First-principles data

- amorphous InGaZnO4, Zn atom (bonded to 5 O; 4.00 Å from the defect) at interstitial H (charge -1; as a hydroxyl; nearest metals Zn at 2.6 Å, Zn at 2.7 Å, In at 2.7 Å, Ga at 3.1 Å and Ga at 3.3 Å): LAK on r2SCAN geometries (remark: such values missed their lab check; a learned potential made the glass; metals trap two of the electrons, and in HSE06 such forms are almost never as stable as charge +1; includes a lasting rearrangement of the glass) quadrupole coupling C_Q of ⁶⁷Zn 22.3 MHz
- hcp Ti, Re_Ti–V_Ti, at the energy minimum of the migration path: r²SCAN (remark: a rival form or path lies close; the same calculation in PBEsol missed its lab check) relaxation volume -11.8 Å³
- anatase TiO2 [I41/amd], Ir_Ti, at the chemical-potential limit giving the lowest formation energy, Δμ(Ir) = -0.66 eV, Δμ(Ti) = -7.8 eV (elemental references): r2SCAN with HSE06 band edges (remark: not checked against measurements) formation energy with Fermi level in mid gap 1.19 eV
- bare RuAl(110) surface, surface Al atom (bonded to 6 Ru and 3 Al, and to Cl of the adsorbate; level with the adsorbate-free surface's top heavy atom; one of 2 alike) beside reacted GeCl4 (split into ClGe (on Ru) and 3 × Cl (on Al and Ru)), θ = 1.00 nm⁻²: r2SCAN+rVV10 (remark: other products may be lower) shortest bond length Al-Ru 2.52 Å, longest bond length Al-Ru 2.70 Å, shortest bond length Al-Al 2.87 Å, longest bond length Al-Al 2.99 Å, bond length Al-Cl (to the adsorbate) 2.40 Å
- rutile TiO2 with 2 Al for Ti and 1 O vacancy in 16 formula units, lowest arrangement found, (110) film strained 50% of the way to the lattice of SnO2, space group Cm: LDA (remark: not checked against measurements; the rutile cell can't hold a distortion that may lower it; for one orientation of the dopants) strain energy relative to the stress-free cell 107.4 meV per formula unit, mean in-plane stress (positive if tensile) 13.6 GPa, strain imposed on the film's plane through the basal lattice constant (positive if tensile) 2.08 %, strain imposed on the film's plane through lattice constant c (positive if tensile) 4.80 %
- H3PO4-induced Si–N bond breaking in water at the SiH-NH vertex of a Si4(NH)6 cage that represents silicon nitride and carries H at its remaining vertices, microsolvated by 3 additional H2O, c(etchant) = 1 mol/L, direct path without an adduct: LC-ωPBE-D3(BJ)/SMD//B3LYP-D4 (remark: this method missed its lab check; ωB97M-V's Si-N barriers are far below those from measured etch rates) Gibbs energy barrier at 25 °C (largest rise from the reactants or any minimum reached first) 14.4 kJ/mol, log10 of the Eyring rate per bond in s⁻¹ (25 °C, 1 mol/L of etchant) 10.3
- layer of adsorbed C5H5 on a Pt(111) slab, slab area 1.69 × 10⁻¹⁴ cm² per cell: rev-vdW-DF2 (remark: a forced packing, past saturation) work function (4.7 per nm²) 3.96 eV, mean Bader charge per adsorbate (4.7 per nm²) -0.09 e
- gas-phase negative ion formation via e⁻ + GaH2Br → GaHBr⁻ + H: CCSD(T)//ωB97X-D3(BJ) (remark: not checked against measurements) thermochemical threshold energy at 0 K 1.23 eV